Computed values

DD-PBE0 on HSE06 geometries predicts that O-site N (NO) in MgO (magnesia) (charge +1, spin 1, about D3d symmetry, nucleus: Mg with 5 O at 2.01 to 2.10 Å and 1 N at 2.22 Å, 2.22 Å from the atom with the most spin, mean of 6 alike) has a magnesium-25 quadrupole coupling constant eQV_zz/h of 2.62 MHz and a Voronoi spin population of the atom of 0.010 electrons.